Compound; Space group; Functional; Result
ordered Mg₁.₅Cd₀.₅NI; Cmm2; DFT-PBEsol; "G_VRH 18.89 GPa; polycrystalline Young's modulus (Hill) 50.91 GPa"
MoSiC₂; R3m; PET-MAD-S 1.6 (machine-learned potential); bulk modulus B 214 GPa